First-principles data

We ran r²SCAN+U+rVV10 on monoclinic CoHPO3·H2O (#7) and found that its density is 2.68 g/cm³ and its energy above competing phases is 42 meV/atom.
We ran DFT-r2SCAN on the monoclinic AlCaSiBO6 (001) surface (#5) (remark: perhaps lowered by a distortion) and found that its surface energy is 1.63 J/m2.
When hexagonal Al9Nb2Zr4Mg2Sc2 (#187) is calculated with DFT-r2SCAN, the volume is 18.4 Å³/atom.
We ran r²SCAN+rVV10 on monoclinic VLi2F6 (#10) (remark: the magnetic order is undecided) and found that its net magnetic moment is 0.11 μB/atom.